Task: estimate the HSE06-D3(BJ)//r²SCAN+rVV10 result for the reaction H(g) + CH3* → CH4(g) (abstraction by a radical) at a surface C atom on diamond (110) (H-terminated apart from the reacting site) (next to an H-covered C atom, in-plane cell area 1.07 nm²) (remark: r2SCAN+rVV10 missed its lab check on barriers).
Answer: activation barrier (from the adsorbed state) 0.99 eV, transition-state energy (relative to the separated reactants) 0.99 eV, reverse barrier (from the adsorbed products) 2.93 eV and overall barrier (largest rise from any state to a later one, desorption included) 0.99 eV

Q: What does RPBE//r²SCAN+rVV10 give for the reaction O-H* + Ti(OMe)4 → O-Ti(OMe)3* + MeOH (first ligand exchange) on hydroxylated α-Al$_2$O$_3$(0001) surface with 15.3 nm⁻² of bridging OH (1.37 nm² surface cell) (remark: not checked against measurements)?
A: The adsorption energy before reaction (negative if bound) is 0.39 eV, the reaction energy (from the separated reactants to the separated products) is 0.69 eV, the reaction energy (from the separated reactants to the separated products, at the best site found) is 0.27 eV, the reaction energy (from the separated reactants to the adsorbed products, before desorption) is 0.48 eV and the desorption energy of the gaseous product is 0.20 eV.

Task: estimate the PBEsol on r²SCAN geometries result for Pt migration by the interstitial mechanism in V2AlC (P63/mmc) (remark: not checked against measurements).
Answer: migration barrier (within the (001) plane) 0.31 eV, upper bound on the migration barrier (in all three dimensions) 9.76 eV and solution energy at the highest saddle (against bulk Pt) 2.09 eV

Q: What does HSE06 ΔSCF on r²SCAN+rVV10 geometries give for a C atom (bonded to H, 2 C and Hf; one of 8 alike) of intact adsorbed Hf(MeCp)2Me(OMe) on ($\bar{1}$11)-oriented monoclinic HfO$_2$ after surface hydroxylation (2.3 × 10¹⁴ terminal and 2.3 × 10¹⁴ bridging OH groups/cm²) (surface concentration Γ = 0.76 nm⁻²) (remark: not checked against measurements)?
A: The core-level C 1s binding-energy shift (relative to C bonded to H, 2 C and Hf in gaseous Hf(MeCp)2Me(OMe), a mean over 8 such atoms) is -0.25 eV.

Q: What does HSE06 on r²SCAN geometries give for a Zn atom (bonded to 6 O; 3.75 Å from the defect) at interstitial H (charge -1; as H on metal; nearest metals Zn at 1.7 Å, In at 1.8 Å, Zn at 2.8 Å, Ga at 3.1 Å and In at 3.2 Å) in In-Ga-Zn oxide (amorphous, 3:1:1 metal atomic ratio) (remark: such values missed their lab check; a learned potential made the glass; usually not the lowest form at this charge)?
A: The quadrupole coupling C_Q of ⁶⁷Zn is -16.0 MHz.

Q: What does rev-vdW-DF2 on r²SCAN+rVV10 geometries give for one Pb atom on unsupported monolayer h-BN with a hole formed by removing one N and its three neighbours, its 6 rim atoms replaced with O (remark: the same calculation in r2SCAN+rVV10 missed its lab check)?
A: The binding energy (at its deepest site, against the free atom, positive if bound) is 0.52 eV, the energy relative to the free atom (at the transition state for passing through) is 0.55 eV, the energy relative to an adatom on the pristine sheet (at its deepest site) is -0.03 eV and the energy relative to an adatom on the pristine sheet (at the transition state for passing through) is 1.04 eV.

Task: estimate the PBE0-D3(BJ) on r²SCAN+rVV10 geometries result for the reaction Zr-O + NH3 → Zr-NH2 + H-O of one molecule with one Zr-O bond in amorphous Zr2Al2O7 (at one 2.17 Å bond picked as typical, with the attacked Zr bonded to 8 O, and the leaving O to 1 Al and 2 Zr at angles of 97° and 112° to the bond) (remark: not checked against measurements; a learned potential made the glass; other bonds change too; the search is unsure in glasses with a metal).
Answer: energy of the molecule beside the bond before it reacts (relative to the free gas and the empty glass) 1.12 eV

Task: estimate the optB88-vdW//rev-vdW-DF2 result for W* on I-precovered, Si-terminated tetragonal WSi$_2$(112) (4.8 I/nm²) (1.24 nm² surface supercell) (remark: the same calculation in rev-vdW-DF2 missed its lab check on clean surfaces).
Answer: formation energy (against W(s)) 0.40 eV and change in adsorption energy from the clean surface (positive if weaker) -1.04 eV

Q: What does rev-vdW-DF2 give for C2H2 adsorbed on Al/Cu-terminated η2-CuAl(001) (axes b < c < a)?
A: The zero-point energy change on adsorption is 0.08 eV, the net Bader charge on the adsorbate is -1.40 e, the work function change on adsorption (one adsorbate per 1.23 nm²) is 0.21 eV and the highest harmonic wavenumber of the adsorbate is 2949 cm-1.

Task: estimate the B2GP-PLYP-D3(BJ)//ωB97X-D3(BJ) result for the gas-phase ion-pair formation e⁻ + CoCp(CO)(NCMe) → CoCp(NCMe)⁻ + CO⁺ + e⁻ (NCMe: acetonitrile) (remark: not checked against measurements; the double hybrid and the other functionals disagree; a ground state's spin is unsure; spin-contaminated).
Answer: thermochemical threshold energy at 0 K 14.98 eV

Task: estimate the rev-vdW-DF2//r²SCAN+rVV10 result for the reaction CBr4(g) → CBr3* + Br* (dissociative adsorption; CBr3 goes to the P atom and Br to the In atom) at two top atoms that face each other across a trough (bare In and bare P) on clean InP(110) (1.47 nm² cell) (remark: r2SCAN+rVV10 missed its lab check on barriers; its electronic state is in doubt).
Answer: activation barrier (from the adsorbed state) 0.71 eV, transition-state energy (relative to the separated reactants) 0.05 eV and overall barrier (largest rise from any state to a later one) 0.71 eV

Task: estimate the ωB97X-D3(BJ) result for gaseous Ru(NH2)F4.
Answer: dipole moment 4.13 D

Q: What does ωB97X-D3(BJ) give for the vapor-phase ligand metathesis of RuH$_2$F$_3$ with SiH$_4$ giving RuH$_3$F$_2$ and SiH$_3$F?
A: The Si-H distance (reacting bond in the second reactant) is 1.48 Å, the Si-H Mayer bond order (reacting bond in the second reactant) is 0.96 and the Hirshfeld charge on the Si in the second reactant is 0.29 e.

Q: What does HSE06 on r²SCAN geometries give for an Co atom dissolved interstitially in amorphous Y$_2$Si$_2$O$_7$ (q = -1 e, Fermi level in mid-gap, arithmetic mean over the global-minimum sites of the cells) (remark: not checked against measurements; a learned potential made the glass; the glass settled further in some cells)?
A: The solution energy (against a free Co atom) is 0.42 eV.

Task: estimate the rev-vdW-DF2//r²SCAN+rVV10 result for the reaction 1/2 F2(g) → F(surface) on (2×2)-O/Ru(0001) (1/4 ML O, hcp) with an additional 15.9 F nm⁻² adsorbed (surface unit cell of 1.01 nm²) (remark: r2SCAN+rVV10 missed its lab check; a rebuilt layer, which a real surface needn't reach).
Answer: mean reaction energy (from 11.9 per nm² up to this coverage) -1.93 eV

Task: estimate the RPBE//r²SCAN+rVV10 result for the reaction NH2(g) + H* → NH3(g) (abstraction by a radical) at a surface N adatom on GaN (0001) growth surface, 2×2, with N adatoms and H surface coverage (surface cell area 1.05 nm²) (remark: r2SCAN+rVV10 missed its lab check on barriers; the products lie above the transition state; the saddle covers only part of the step; the saddle may be that of another motion; the surface has already gained unpaired spins).
Answer: overall barrier (largest rise from any state to a later one, desorption included) 1.08 eV